{"formula": "cubic niobium nitride", "sg": "Fm-3m, no. 225", "case": "in tension along [111], other stresses relaxed", "xc": "DFT-r2SCAN", "remark": "in r2SCAN the structure is unstable, or nearly so, even before it's strained", "true stress in tension at 30% strain [GPa]": 71.6, "true stress in tension at 32.5% strain [GPa]": 78.1, "true stress in tension at 35% strain [GPa]": 84.0, "true stress in tension at 37.5% strain [GPa]": 89.2, "true stress in tension at 40% strain [GPa]": 93.6, "true stress in tension at 42.5% strain [GPa]": 97.1}
{"formula": "reaction XeF4(g) → XeF3(g) + F(g)", "xc": "CCSD(T)//ωB97X-D3(BJ)", "remark": "not checked against measurements", "bond dissociation energy at 0 K [eV]": 2.51}
{"formula": "Fe + Sb system (two neutral atoms in free space)", "case": "lowest electronic state found, head-on collision, by centre-of-mass energy", "xc": "scalar-relativistic Hartree-Fock", "remark": "not checked against measurements", "distance of closest approach r0 at E = 3000 eV [angstrom]": 0.4425}
{"formula": "2,2,6,6-tetramethyl-3,5-heptanedione (enol) adsorbed on amorphous SiO2 with 4.1 OH per nm²", "case": "coverage 0.34 per nm², intact", "xc": "r2SCAN+rVV10", "remark": "one small patch, and a learned potential made the glass; the surface is metastable, as it has a lower form", "E_def(surface) [eV]": 0.10, "adsorbate preparation energy [eV]": 0.03, "interaction term of the adsorption energy, with adsorbate and surface in their deformed geometries [eV]": -1.40, "change in nonlocal dispersion energy on adsorption [eV]": -0.60}
{"formula": "aluminum nitride", "case": "Y_Al–V_Al pair, net spin 3 μB at charge 0 and 2 μB at charge -1", "xc": "DFT-r2SCAN", "remark": "the spin is unsure; such values missed their lab check", "reorganisation energy λ for q = 0, starting at the q = -1 equilibrium geometry [eV]": 0.43, "dimensionless Huang–Rhys coupling constant S for the defect relaxing in charge state 0 from its charge -1 geometry": 11, "ħω_eff, charge state q = 0, along the 0/-1 configuration coordinate [meV]": 26, "reorganisation energy λ for q = -1, starting at the q = 0 equilibrium geometry [eV]": 0.51, "dimensionless Huang–Rhys coupling constant S for the defect relaxing in charge state -1 from its charge 0 geometry": 12, "ħω_eff, charge state q = -1, along the 0/-1 configuration coordinate [meV]": 31}
{"formula": "dipolar dissociation (DD) channel e⁻ + VO(NH2) → O⁻ + [V(NH2)]⁺ + e⁻ (gas phase)", "xc": "r2SCAN-D4//ωB97X-D3(BJ)", "remark": "not checked against measurements", "minimum energy thermochemically required for the reaction at 0 K [eV]": 11.54}
{"formula": "non-crystalline InGaZnO4", "case": "O atom (bonded to 1 In, 1 Ga and 1 Zn; 3.86 Å from the defect) at interstitial H (charge -1; as H on metal; nearest metals In at 1.9 Å, In at 2.2 Å, Ga at 2.6 Å, Ga at 2.6 Å and Zn at 2.8 Å)", "xc": "LAK on r2SCAN geometries", "remark": "such values missed their lab check; a learned potential made the glass; usually not the lowest form at this charge", "C_Q (e²qQ/h) of ¹⁷O [MHz]": 4.01}
{"formula": "bare Mo(110)", "case": "ordered monolayer of the carboxylic acid C13H10O2 (R-COOH → RCOO* + ½ H2, R = biphenyl-4-yl), 4.09 molecules per nm², 2 per cell", "xc": "rev-vdW-DF2", "remark": "not checked against measurements; a carboxylate has bent over, and binds through its carbon too", "ΔE_rxn per molecule (vs uncoated surface + gas, negative if favourable) [eV]": -2.89, "monolayer formation energy per unit area from the uncoated surface and the gas (negative if favourable) [eV/nm²]": -11.8}
{"formula": "monoclinic ZrO2(010) between TiN(001) electrodes with 5.5 more O per nm²", "case": "N atom (bonded to 1 N at 1.35 Å and 3 Ti at 2.01 to 2.06 Å; 2.7 Å from the defect's centre; in the electrode's outer plane) at interstitial O (2.4 Å into the electrode from the electrode's outer plane) in a stack", "xc": "DFT-r2SCAN", "remark": "one small model of the interface; includes a wider rearrangement of the stack; atoms move off their sites", "Bader charge on N in the ground state [e]": -0.91}
{"formula": "thermal ALD of RhAl on Al/Rh-terminated RhAl(110) from Rh(C2H4)2Cp, then Al(CH3)3, then H2", "case": "doses: 10 Pa for 2 s then 100 Pa for 10 s then 100 Pa for 10 s, with 5 s purges", "xc": "a mean-field microkinetic model on rev-vdW-DF2 (worse than guessing on published processes)", "remark": "this model missed its lab check; the model has no sink for the precursor's carbon, so any that stays limits growth; growth, off the film's composition; the co-reactant alone keeps depositing its own metal", "net Al growth per cycle at 400 °C [atoms/nm²]": 15, "net Rh growth per cycle at 400 °C [atoms/nm²]": 1.9}
{"formula": "monoclinic hafnium oxide", "sg": "P2_1/c, no. 14", "case": "Mn_Hf, charge +1, spin 2, about C1 symmetry, nucleus: O with 1 Mn at 1.86 Å and 2 Hf at 2.08 Å, 1.86 Å from the atom with the most spin", "xc": "PBEsol on HSE06 geometries", "remark": "the ground state is unsure", "isotropic hyperfine interaction with the oxygen-17 nucleus [MHz]": 0.02, "A_dip(¹⁷O) (A∥ = A_iso + 2A_dip) [MHz]": 2.77, "¹⁷O NQCC [MHz]": -4.02, "integrated spin magnetization in the atom's Voronoi volume [electrons]": 0.023}
{"formula": "gas-phase reaction Zn(guan)2 → Zn(guan) + guan", "case": "guan: N,N'-diisopropyl-2-dimethylamidoguanidinato", "xc": "a collision-limit estimate on ωB97M(2)//PBE0-D3(BJ)", "remark": "not checked against measurements", "log10 of the upper limit to the high-pressure-limit rate constant (s⁻¹) at 200 °C": -20.9, "log10 of the upper limit to the high-pressure-limit rate constant (s⁻¹) at 300 °C": -13.4, "log10 of the upper limit to the high-pressure-limit rate constant (s⁻¹) at 400 °C": -8.2}